We ran PBEsol on tetragonal WO₃ (P4/ncc) (+3% [110] uniaxial strain) and found that its average strain perpendicular to the loading direction is 0.306 %. We ran PBEsol on In2GaAlN4 (P3m1) (-1.2% uniaxial strain along [0001]) and found that its average strain perpendicular to the loading direction is 0.331 %. When Au₄MnO₄ (I-42m) (+0.75% [001] uniaxial strain) is calculated with PBE, the average strain perpendicular to the loading direction is -0.293 %. We ran PBE on Sr₃CrN₃ (P6₃/m) (+3% [0001] uniaxial strain) and found that its average strain perpendicular to the loading direction is -1.084 %. When w-BN (-2% [11-20] uniaxial strain) is calculated with PBEsol, the average strain perpendicular to the loading direction is 0.194 %. When InAlP2 (P-4m2) (-2% uniaxial strain along [001]) is calculated with PBEsol, the average strain perpendicular to the loading direction is 0.707 %. When Li₂TaNbO₆ (R-3) (+0.8% [0001] uniaxial strain) is calculated with LDA, the average strain perpendicular to the loading direction is -0.255 %. When In₃NPAs (P3m1) (+0.75% [0001] uniaxial strain) is calculated with PBE, the average strain perpendicular to the loading direction is -0.202 %. We ran PBE+D3(BJ) on Bi₂Te₂Se (R3m) (-0.8% [1-100] uniaxial strain) and found that its average strain perpendicular to the loading direction is 0.268 %. We ran PBE on Li2SnF6 (P-31m) (+0.5% uniaxial strain along [11-20]) and found that its average strain perpendicular to the loading direction is -0.120 %. When WMoN2 (P3m1) (+2.4% uniaxial strain along [11-20]) is calculated with PBEsol, the average strain perpendicular to the loading direction is -0.591 %. When Mg₃H₄O₅ (P-3m1) (+2.4% [1-100] uniaxial strain) is calculated with PBE+D3(BJ), the average strain perpendicular to the loading direction is -0.445 %. We ran PBE on GeSnC₂ (R3m) (+2.4% [0001] uniaxial strain) and found that its average strain perpendicular to the loading direction is -0.217 %. We ran rev-vdW-DF2 on WMoTe₄ (P-3m1) (-2% [0001] uniaxial strain) and found that its average strain perpendicular to the loading direction is 0.182 %. We ran PBEsol on L11 CoPt (R-3m) (-1.5% [0001] uniaxial strain) and found that its average strain perpendicular to the loading direction is 0.359 %. When MgFeO₂ (R-3m) (+1% [1-100] uniaxial strain) is calculated with PBE, the average strain perpendicular to the loading direction is -0.277 %. When 1:2 ordered perovskite Ba₃MgNb₂O₉ (-2.4% [0001] uniaxial strain) is calculated with r2SCAN, the average strain perpendicular to the loading direction is 0.531 %. We ran PBEsol on HgZnTe₂ (P-4m2) (-1.5% [110] uniaxial strain) and found that its average strain perpendicular to the loading direction is 0.601 %. We ran PBE+D3(BJ) on NbWMo₂S₈ (P3m1) (-0.75% [1-100] uniaxial strain) and found that its average strain perpendicular to the loading direction is 0.140 %. When Cu2ZnSnS4 (I-4) (-0.8% uniaxial strain along [001]) is calculated with PBE, the average strain perpendicular to the loading direction is 0.303 %. We ran PBEsol on ZnGeSi₂N₄ (I-4) (-3% [001] uniaxial strain) and found that its average strain perpendicular to the loading direction is 1.166 %. We ran PBE+D3(BJ) on WMoS₂Se₂ (P-6m2) (+2% [1-100] uniaxial strain) and found that its average strain perpendicular to the loading direction is -0.340 %. We ran PBEsol on Ba₂ZrTiO₆ (P4/mmm) (+0.75% [110] uniaxial strain) and found that its average strain perpendicular to the loading direction is -0.179 %. We ran PBE+D3(BJ) on W₄S₇Se (P3m1) (+2.4% [1-100] uniaxial strain) and found that its average strain perpendicular to the loading direction is -0.391 %. When Ga₂TeSe (P-6m2) (+0.8% [1-100] uniaxial strain) is calculated with PBE+D3(BJ), the average strain perpendicular to the loading direction is -0.159 %. When IrCuAl₂ (P6₃mc) (-1.2% [1-100] uniaxial strain) is calculated with PBEsol, the average strain perpendicular to the loading direction is 0.353 %. We ran r2SCAN on CoNiTi₂O₆ (R3) (+1.2% [0001] uniaxial strain) (remark: not the ground state) and found that its average strain perpendicular to the loading direction is -0.282 %. We ran PBE on Pb₂CGe (P6₃mc) (+2.4% [1-100] uniaxial strain) and found that its average strain perpendicular to the loading direction is -0.791 %. When Hg₃STe₂ (P3m1) (+1.5% [0001] uniaxial strain) is calculated with PBEsol, the average strain perpendicular to the loading direction is -0.472 %. We ran PBE on HCdOCl (P6₃mc) (+1.2% [11-20] uniaxial strain) and found that its average strain perpendicular to the loading direction is -0.461 %. We ran PBEsol on LiTaO₃ (R-3c) (+1% [0001] uniaxial strain) and found that its average strain perpendicular to the loading direction is -0.288 %. When CoPd (P3m1) (-1.2% [0001] uniaxial strain) is calculated with PBE, the average strain perpendicular to the loading direction is 0.344 %.